the third transition state in the aqueous cleavage of the Si-N bond of Si(NH2)3-NHSiH3 (a cluster model of silicon nitride) by acid hydrolysis with H3O⁺ (3 further explicit waters, etchant at 1 mol/L, associative path; at this point: Si-O forms) was studied in ωB97M-V/SMD//B3LYP-D4, where its Wiberg bond index of the Si–N bond to the leaving group equals 0.73, its IAO charge on the central Si atom equals 1.74 e, its IAO charge q(N) of the leaving atom equals -1.20 e and its Wiberg bond index (WBI) for the incipient Si–O bond equals 0.12. the first intermediate in the aqueous cleavage of the Si-N bond of Si(NH2)2F-NHSiH3 (a cluster model of silicon nitride) by NH2OH (by its O) (3 further explicit waters, etchant at 1 mol/L, associative path; at this point: adduct) was studied in ωB97M-V/SMD//B3LYP-D4, where its Wiberg bond index of the Si–N bond to the leaving group equals 0.75, its IAO charge on the central Si atom equals 1.79 e, its IAO charge q(N) of the leaving atom equals -1.19 e and its Si-O Wiberg bond order (new bond) equals 0.38. the second transition state in the aqueous cleavage of the Si-N bond of Si(SiH3)(NH2)2-NHSiH3 (a cluster model of silicon-rich nitride) by F⁻ (3 further explicit waters, etchant at 1 mol/L, associative path; at this point: H transfer) was studied in ωB97M-V/SMD//B3LYP-D4, where its Wiberg bond index of the Si–N bond to the leaving group equals 0.47, its IAO charge on the central Si atom equals 1.43 e and its IAO charge q(N) of the leaving atom equals -1.04 e. the first transition state in the aqueous cleavage of the Si-N bond of Si(NH2)2F-NHSiH3 (a cluster model of silicon nitride) by water (helped by NH4⁺) (3 further explicit waters, etchant at 1 mol/L, associative path; at this point: Si-O forms) was studied in ωB97M-V/SMD//B3LYP-D4, where its Wiberg bond index of the Si–N bond to the leaving group equals 0.78, its IAO charge on the central Si atom equals 1.85 e, its IAO charge q(N) of the leaving atom equals -1.20 e and its Wiberg bond index (WBI) for the incipient Si–O bond equals 0.09. Within ωB97M-V/SMD//B3LYP-D4, the first intermediate in the aqueous cleavage of the Si-N bond of Si(NH2)3-NH2 (a cluster model of silicon nitride) by H3PO4 with H3O⁺ (3 further explicit waters, etchant at 1 mol/L, its parts already together, associative path; at this point: adduct) is found to have a Wiberg bond index of the Si–N bond to the leaving group of 0.48, an IAO charge on the central Si atom of 1.74 e, an IAO charge q(N) of the leaving atom of -0.78 e and a Si-O Wiberg bond order (new bond) of 0.46. the second intermediate in the aqueous cleavage of the Si-N bond of Si(NHSiH3)2(NH2)-NHSiH3 (a cluster model of silicon nitride) by acid hydrolysis with H3O⁺ (3 further explicit waters, etchant at 1 mol/L, associative path; at this point: adduct) was studied in ωB97M-V/SMD//B3LYP-D4, where its Wiberg bond index of the Si–N bond to the leaving group equals 0.66, its IAO charge on the central Si atom equals 1.71 e, its IAO charge q(N) of the leaving atom equals -1.11 e and its Si-O Wiberg bond order (new bond) equals 0.59. Within ωB97M-V/SMD//B3LYP-D4, the second transition state in the aqueous cleavage of the Si-N bond of SiF2-NH in the ring SiF2NH(SiH2NH)2 (a cluster model of silicon nitride) by HF with H3O⁺ (3 further explicit waters, etchant at 1 mol/L, its parts already together, associative path; at this point: 2 H transfers) is found to have a Wiberg bond index of the Si–N bond to the leaving group of 0.59, an IAO charge on the central Si atom of 1.95 e and an IAO charge q(N) of the leaving atom of -1.08 e. the fourth intermediate in the aqueous cleavage of the Si-N bond of Si(NH2)3-N(CH3)2 (a cluster model of SiCN) by water (helped by H3PO4) (3 further explicit waters, etchant at 1 mol/L, associative path; at this point: adduct) was studied in ωB97M-V/SMD//B3LYP-D4, where its Wiberg bond index of the Si–N bond to the leaving group equals 0.47, its IAO charge on the central Si atom equals 1.74 e, its IAO charge q(N) of the leaving atom equals -0.48 e and its Si-O Wiberg bond order (new bond) equals 0.79. Within ωB97M-V/SMD//B3LYP-D4, Si(NH₂)₂F-NHSiH₃ (silicon nitride cluster model) + HF in water at the first intermediate of Si-N cleavage (4 further explicit waters, etchant at 1 mol/L, associative path; at this point: adduct) is found to have a Wiberg bond index of the Si–N bond to the leaving group of 0.77, an IAO charge on the central Si atom of 1.86 e and an IAO charge q(N) of the leaving atom of -1.19 e. the first transition state for cleavage of the Si-N bond in the silicon nitride cluster model Si(NH₂)₃-NHSi(OH)₃ by aqueous HF₂⁻ (3 further explicit waters, etchant at 1 mol/L, associative path; at this point: Si-F forms) was studied in ωB97M-V/SMD//B3LYP-D4, where its Wiberg bond index of the Si–N bond to the leaving group equals 0.80, its IAO charge on the central Si atom equals 1.76 e, its IAO charge q(N) of the leaving atom equals -1.20 e and its Wiberg bond index (WBI) for the incipient Si–F bond equals 0.15. Within ωB97M-V/SMD//B3LYP-D4, the second transition state in the aqueous cleavage of the Si-N bond of Si(NH2)2(OH)-NHSiH3 (a cluster model of silicon nitride) by water (helped by H2PO4⁻) (3 further explicit waters, etchant at 1 mol/L, associative path; at this point: 2 H transfers) is found to have a Wiberg bond index of the Si–N bond to the leaving group of 0.78, an IAO charge on the central Si atom of 1.78 e and an IAO charge q(N) of the leaving atom of -1.18 e. the third saddle point on the path by which H₂SO₄ cleaves the Si–N bond of the silicon nitride model compound Si(NH₂)₃-NHSiH₃ in water (3 further explicit waters, etchant at 1 mol/L, its parts already together, associative path; at this point: H transfer) was studied in ωB97M-V/SMD//B3LYP-D4, where its Wiberg bond index of the Si–N bond to the leaving group equals 0.79, its IAO charge on the central Si atom equals 1.75 e and its IAO charge q(N) of the leaving atom equals -1.18 e.